Q: What does r²SCAN give for polar orthorhombic (Pca21) ZrO$_2$ with Ge on 6.25% of the cation sites and Sn on 6.25% of the cation sites (stress-free, one quasi-random Zr28Ge2Sn2O64 cell) (remark: not checked against measurements; the polar phase is strongly distorted)?
A: The tr(ε$_∞$)/3 is 4.90.

Task: estimate the GGA-PBEsol result for t-phase HfO$_2$ (space group P42/nmc) with 3.12 cation% Sr and 3.12 cation% Mo (stress-free, one quasi-random Hf30SrMoO64 cell) (remark: not checked against measurements; the tetragonal cell is distorted, and is tetragonal only on average; the cell is held, and may deform if free).
Answer: tr(ε$_∞$)/3 5.19

Q: What does r²SCAN+rVV10 give for monoclinic (P21/c) HfO2 with Al on 12.5% of the cation sites and Mo on 6.25% of the cation sites (stress-free, one quasi-random Hf26Al4Mo2O64 cell) (remark: not checked against measurements)?
A: The tr(ε$_∞$)/3 is 4.66.

Q: What does LDA give for monoclinic (P21/c) Hf0.5Zr0.5O2 with Gd on 6.25% of the cation sites, Ge on 3.12% of the cation sites and compensating vacancies on 1.56% of the O sites (stress-free, one quasi-random Zr15Hf14Gd2GeO63 cell) (remark: not checked against measurements)?
A: The tr(ε$_∞$)/3 is 5.05.